ωB97M-V/SMD//B3LYP-D4 with no outer waters run on aqueous species Au(C3H3O4)(H2O)3²⁺, square planar, singlet, ligand bound by 1 carboxyl O, protonated at carboxyl O; ligand, in any protonation state: malonate finished: Wiberg bond index between Au and the carboxyl O of the ligand = 0.53, smallest Au–O(water) Wiberg bond index (WBI) = 0.32, largest Wiberg index between gold and any aqua ligand = 0.42